A surface O atom (bonded to H and Zn, and to Sn of the adsorbate; 0.7 Å above the adsorbate-free surface's top heavy atom) beside the adsorbed product of the step O-H* + SnI4 → O-SnI3* + HI on hydroxylated wz-ZnO(0001) (5.6 μ-OH nm⁻²) (coverage = 0.92/nm2) was studied in r²SCAN ΔSCF on r²SCAN+rVV10 geometries (remark: its lab check passed, but had no case like this; the slab has an unscreened polarization field; the product may have lower forms), where its O 1s final-state shift vs. the substrate line equals 0.74 eV.